DFT results

Calculations on Br8 Hf1 Th1 (I-4m2) with PET-MAD-S 1.6 (machine-learned potential) yield a modulus of rigidity (Hill average) of 20.31 GPa, a Hill-averaged Young's modulus of 51.02 GPa, an elastic stiffness constant C11 of 105.3 GPa, an elastic stiffness constant C12 of 15.26 GPa, an elastic stiffness constant C13 of 16.15 GPa and an elastic stiffness constant C33 of 39.39 GPa.